Computed values

Calculations on an In atom (neighbours O at 2.10, 2.10, 2.16 and 2.60 Å; nearest metal Zn at 2.91 Å; 2.24 Å from the defect) with the most spin in its sphere at an O vacancy (charge +1; the missing O was bonded to 1 In and 2 Zn; nearest metals Zn at 1.7 Å, In at 2.2 Å, Zn at 2.3 Å, Zn at 3.7 Å and In at 4.0 Å) in amorphous InGaZnO<sub>4</sub> with a low mass density of 5.24 g cm⁻³ with HSE06 on r²SCAN geometries (remark: not checked against measurements; a learned potential made the glass; this method's Ga and In couplings were 30 to 70% too small in two measured radicals; the isotropic part lacks core polarization; this form is never the stable one in HSE06) yield an isotropic hyperfine constant A<sub>iso</sub> of ¹¹⁵In of 3178 MHz, a smallest-magnitude principal value of the ¹¹⁵In hyperfine tensor of 3084 MHz, an intermediate-magnitude principal value of the ¹¹⁵In hyperfine tensor of 3088 MHz and a principal ¹¹⁵In hyperfine coupling constant of greatest magnitude of 3363 MHz.